We ran r²SCAN+rVV10 on gadolinium-doped tetragonal Hf₀.₇₅Zr₀.₂₅O₂ (space group P42/nmc) with Gd on 6.25% of its cation sites and compensating vacancies on 1.56% of its O sites (stress-free, one quasi-random Hf23Zr7Gd2O63 cell) and found that its mean qB(Gd) is 2.22 e, its mean qB(Hf) is 2.74 e, its mean qB(Zr) is 2.69 e and its mean qB(O) is -1.37 e.